Within r2SCAN+D4, triclinic LuTe₃ (lutetium tritelluride) (P1̄) is found to have a V/N of 34.1 Å3/atom.
Within HSE06, as a correction to r2SCAN+rVV10, the (101) surface of CdPdSn2O7 (Cmcm) (remark: the crystal distorts in a learned potential) is found to have a HSE06 ionization potential of 7.98 eV and a hybrid-functional (HSE06) electron affinity at the most stable facet of 5.35 eV.
tetragonal CdAl₂SnAs₄ (I4̄) was studied in DFT-r2SCAN, where its net magnetic moment μ equals 0.00 Bohr magnetons per atom.
orthorhombic Mo₇C₆ (Imm2) was studied in DFT-PBEsol, where its K0 equals 349 GPa.